First-principles data

| Crystal | Symmetry | Case | Method | Remark | Result |
|---|---|---|---|---|---|
| SiSSe | C2/m, monoclinic | S-site As (As(S)), with 10% arsenic | rVV10 | - | total magnetic moment per cell 1 μB; largest on-site spin moment 0.350 μB |
| B-type scandium sesquioxide | - | Sc-site Sn (Sn(Sc)) (site 3 of 3), substituted fraction x = 1/12 | r²SCAN | - | substitution energy E_sub 7.24 eV |
| Sc₂CuGa₃ | P3m1, trigonal | (112̄0)-oriented surface, 4.2 Å thin film | HSE | - | vacuum work function 4.17 eV |
| Pt₅Ag₃ | Cmmm, orthorhombic | Ag-site Li (Li(Ag)) (next to 2 Ag and 10 Pt), with 16.7% lithium | LAK | - | electronic density of states near the Fermi level (within about 0.4 eV) 0.731 states/eV per atom |
| Ti₅Co₃ | P4/mmm, tetragonal | Ti-site Mg (Mg(Ti)) (site 1 of 3), substituted fraction x = 1/20 | GGA-PBEsol | - | cell length a 2.956 angstrom; c lattice constant 12.34 angstrom; average bond length at the dopant site (8 nearest neighbors) 2.591 angstrom; change in average atomic volume -0.099 % |
| W₄Mo₃CrC₈ | Amm2, orthorhombic | - | r²SCAN | - | cell length a 2.808 angstrom; b 5.784 angstrom; c lattice constant 19.99 angstrom |
| Y₃PdCu₂ | P4/mmm, tetragonal | (1 1 0)-oriented surface, 4.9 Å thin film | HSE | - | vacuum work function 3.01 eV |
| ordered HfSn₀.₅Ge₀.₅O₄ | Pm, monoclinic | Sn-site Ta (Ta(Sn)), substituted fraction x = 1/4 | MACE-MPA-0+D3(BJ) (machine-learned potential) | - | substitution energy E_sub -3.81 eV |
| Y₃N₂ | R3̄m, rhombohedral | (112̄0)-oriented surface, 5.2 Å thin film | GAM | doubtful: it includes the strain energy of another functional's geometry | surface energy per unit area 1.41 J m⁻² |
| Hf₂ZrAuN | P4/mmm, tetragonal | - | GGA-PBEsol | - | polycrystalline transverse sound velocity 2.602 km/s; θD from elastic constants 337.7 K |
| Hf₂Ge | I4/mcm, tetragonal | Hf-site Zr (Zr(Hf)), substituted fraction x = 1/16 | r²SCAN | - | substitution energy E_sub -0.13 eV |
| Ta₄Mn | I4/m, tetragonal | (1 1 0)-oriented surface, 15.3 Å thin film | r²SCAN | - | calculated E_gap 0.00 eV |
| D019 WCo₃ | P6₃/mmc, hexagonal | W-site Ir (Ir(W)), substituted fraction x = 1/6 | GGA-PBEsol | - | substitution energy E_sub 1.06 eV |
| Ga₃PSb₂ | P3m1, trigonal | neutral missing P atom (v(P)), 24-atom host supercell, chemical potentials taken from the elemental phases | GGA-PBEsol | - | formation energy E_f 2.18 eV |
| germanium ditelluride | P3̄m1, trigonal | - | r²SCAN | - | electronic density of states near the Fermi level (within about 0.4 eV) 0.546 states/eV per atom |
| Y₈Ru | P6̄2m, hexagonal | - | GGA-PBEsol | - | electronic density of states near the Fermi level (within about 0.4 eV) 1.236 states/eV per atom |
| ScZr9Al2 | P4/mmm | neutral Zr vacancy (site 4 of 4), 24-atom cell, from the pure elements | r²SCAN | - | formation energy E_f 2.31 eV |
| PdNi₃Se₆ | R3, rhombohedral | neutral missing Ni atom (v(Ni)) (site 3 of 3), 30-atom host supercell | GGA-PBEsol | - | electronic density of states near the Fermi level (within about 0.4 eV) 0.579 states/eV per atom |
| In₃Te₂ | R3̄m, rhombohedral | (112̄0)-oriented surface, 4.3 Å thin film | HISS | - | IP 5.09 eV |
| LaCo₅P₃ | Cmcm, orthorhombic | P-site Cl (Cl(P)) (6-fold site), substituted fraction x = 1/12 | r2SCAN+SOC | - | electronic density of states near the Fermi level (within about 0.4 eV) 0.654 states/eV per atom |
| Mg₃Y₃PtPd₂ | P6̄2m, hexagonal | - | MS-PBEl | - | electronic density of states near the Fermi level (within about 0.2 eV) 0.714 states/eV per atom |
| Mg₂AlTaN₄ | Pmn2₁, orthorhombic | N-site O (O(N)) (site 3 of 3), substituted fraction x = 1/16 | r²SCAN | - | total magnetic moment per cell 1 μB; largest on-site spin moment 0.187 μB |
| MnCuGa | P6₃/mmc, hexagonal | (101̄0)-oriented surface, 10.6 Å thin film | BEEF-vdW | doubtful: it includes the strain energy of another functional's geometry | surface energy per unit area 1.48 J m⁻² |
| Pd₂₅Ge₉ | P3̄, trigonal | - | SevenNet-l3i5 (machine-learned potential) | - | enthalpy of formation -0.46 eV per atom |